Task: estimate the r²SCAN result for I bound to the Ti vacancy in TiAlN<sub>2</sub> in #141 (I with 6 N and 3 Ti neighbours, one Al moved onto an Ti site).
Answer: ħω_min of the three I normal modes (frozen host) 22 meV, second-lowest of the three local vibrational mode energies of I (host atoms fixed) 26 meV and highest vibrational mode energy ħω of I (host atoms fixed) 27 meV